Formula & System & Functional & Remark & N_s↑ − N_s↓ in the atom's PAW sphere [electrons] & p-projected spin density integrated over the atomic PAW sphere [electrons] & d-orbital spin population in the atom's PAW sphere [electrons] \\
\hline
a-InGaZnO₄ at a low density of 5.53 g/cm³ & In atom (neighbours O at 2.17, 2.17, 2.20, 2.22, 2.29 and 2.31 Å; nearest metal Zn at 3.04 Å; 4.66 Å from the defect) at an O vacancy (charge +1; the missing O was bonded to 1 Ga and 2 Zn; nearest metals Ga at 1.6 Å, Zn at 1.9 Å, Ga at 3.0 Å, Zn at 3.2 Å and Ga at 3.7 Å) & LAK on r2SCAN geometries & a learned potential made the glass; this form is never the stable one in HSE06 & 0.001 & 0.000 & 0.000 \\